Computed values

Crystal, Space group, Theory, Result
C2H3Cl3, P21/c, r2SCAN+rVV10, number of 2p electrons per carbon atom in filled states 3.0; number of 1s electrons per hydrogen atom in filled states 0.7; H 1s-band center vs. VBM (occupied states) -5.16 eV; number of 3p electrons per chlorine atom in filled states 5.1; Cl 3p-band center vs. VBM (occupied states) -1.65 eV
SrLaAuSe3, No. 62, r2SCAN+rVV10, number of 5d electrons per lanthanum atom in filled states 1.9; number of 4f electrons per lanthanum atom in filled states 0.2; La 4f-band center vs. VBM (occupied states) -1.27 eV; number of 5d electrons per gold atom in filled states 9.6; Au 5d-band center vs. VBM (occupied states) -3.70 eV; number of 4p electrons per selenium atom in filled states 4.9
Ca2Au3Ga, Cm, r²SCAN, number of 5d electrons per gold atom in filled states 9.8; centroid of the occupied Au 5d PDOS (E_F = 0) -4.72 eV; number of 4s electrons per gallium atom in filled states 1.6; centroid of the occupied Ga 4s PDOS (E_F = 0) -6.42 eV; number of 4p electrons per gallium atom in filled states 2.9; centroid of the occupied Ga 4p PDOS (E_F = 0) -2.72 eV
ordered ScSb0.5P0.5, No. 194, r²SCAN, number of 3d electrons per scandium atom in filled states 1.8; centroid of the occupied Sc 3d PDOS (E_F = 0) -2.41 eV; number of 5s electrons per antimony atom in filled states 1.6; centroid of the occupied Sb 5s PDOS (E_F = 0) -9.15 eV; number of 5p electrons per antimony atom in filled states 3.9; centroid of the occupied Sb 5p PDOS (E_F = 0) -2.29 eV
AgCrO4, No. 14, r²SCAN, number of 4d electrons per silver atom in filled states 9.7; Ag 4d-band center vs. VBM (occupied states) -1.63 eV; number of 3d electrons per chromium atom in filled states 3.9; Cr 3d-band center vs. VBM (occupied states) -4.45 eV; number of 2p electrons per oxygen atom in filled states 4.6; O 2p-band center vs. VBM (occupied states) -3.64 eV
BaPd2Sn5, No. 71, r²SCAN, number of 5p electrons per tin atom in filled states 2.6; centroid of the occupied Sn 5p PDOS (E_F = 0) -3.19 eV
Nb6RuPd, Pm-3, r²SCAN, number of 4d electrons per niobium atom in filled states 4.2; centroid of the occupied Nb 4d PDOS (E_F = 0) -2.12 eV; number of 4d electrons per ruthenium atom in filled states 7.2; centroid of the occupied Ru 4d PDOS (E_F = 0) -2.62 eV; number of 4d electrons per palladium atom in filled states 9.0; centroid of the occupied Pd 4d PDOS (E_F = 0) -4.03 eV
Cs4Na2ScGaF12, No. 166, r²SCAN, number of 4p electrons per gallium atom in filled states 0.6; Ga 4p-band center vs. VBM (occupied states) -2.40 eV; number of 2p electrons per fluorine atom in filled states 5.7; F 2p-band center vs. VBM (occupied states) -0.87 eV
RbMnCl2F, No. 123, r2SCAN+U, number of 4p electrons per rubidium atom in filled states 6.0; Rb 4p-band center vs. VBM (occupied states) -9.00 eV; number of 3d electrons per manganese atom in filled states 5.2; Mn 3d-band center vs. VBM (occupied states) -2.12 eV; number of 3p electrons per chlorine atom in filled states 5.7; Cl 3p-band center vs. VBM (occupied states) -1.92 eV
Gd3CuGeS7, No. 173, r²SCAN, number of 5d electrons per gadolinium atom in filled states 1.8; number of 4f electrons per gadolinium atom in filled states 7.1; Gd 4f-band center vs. VBM (occupied states) -4.79 eV; number of 3d electrons per copper atom in filled states 9.7; Cu 3d-band center vs. VBM (occupied states) -1.77 eV; number of 4s electrons per germanium atom in filled states 1.2
GdPtF7, P21/c, r²SCAN, number of 2p electrons per fluorine atom in filled states 5.5; F 2p-band center vs. VBM (occupied states) -3.33 eV
C12H12N2O2S2Zn, No. 43, r2SCAN+rVV10, number of 2p electrons per carbon atom in filled states 2.7; C 2p-band center vs. VBM (occupied states) -6.01 eV; number of 2p electrons per oxygen atom in filled states 4.8; O 2p-band center vs. VBM (occupied states) -4.07 eV; number of 3p electrons per sulfur atom in filled states 4.5; S 3p-band center vs. VBM (occupied states) -2.80 eV